Computed values

- θ-tantalum(III) nitride(11-20) surface (No. 187), 7.3 Å thick layer: GGA-PBE work function Φ 4.5 eV; vs lab value: TaN (phase not stated): work function 4.3 eV (film, approximate, gate metal)
- CuInO2 (P3m1), (11-20) surface, 8.6 Å film: revPBE+D3(BJ) work function Φ 4.5 eV
- BrINbO (No. 5): MACE-MPA-0+D3(BJ) (machine-learned potential) Voigt–Reuss–Hill shear modulus 19.49 GPa, modulus of elasticity (Hill average) 48.53 GPa, Poisson's ratio (Hill) 0.245
- VPt3Se8 (P-3m1), sheet, 1 layer: DFT-LDA work function Φ 5.5 eV
- rock salt sodium bromide(110) surface (No. 225), 4.2 Å thick layer: r²SCAN ionization potential (IP) 6.5 eV
- ordered Zr0.5Hf0.5N (No. 123): GGA-PBE (remark: doubtful: it includes the strain energy of another functional's geometry) E_f -1.9 eV atom⁻¹
- Cd2Hg3Se2Te3 (No. 8): r²SCAN lattice parameter along the a axis 15.03 angstrom, cell length b 4.539 angstrom, cell parameter along the c axis 11.08 angstrom, mass density 6.921 g/cm³, ⟨dNN⟩ 2.722 angstrom, conventional-cell β 119.8 deg
- bismuth oxytelluride (Bi2O2Te) (No. 139): GGA-PBEsol N(E) within ~0.2 eV of EF 0.056 states/eV per atom
- 1T-PtSe2 (P-3m1): PBE+D3(BJ) E_f -0.4 eV atom⁻¹
- HfO2 (P42/nmc), (100) surface, 7.2 Å film: r²SCAN E_vac − E_CBM 1.9 eV; vs lab value: HfO2 (phase not stated): electron affinity 2.5 eV
- BiSbSe3(100) surface (No. 62), 11.6 Å thick layer: HSE computed band-gap energy 1.5 eV
- CdMg2Se6Zn3 (No. 157): GLLB-SC harmonic mean of the directional hole effective masses 0.421 m0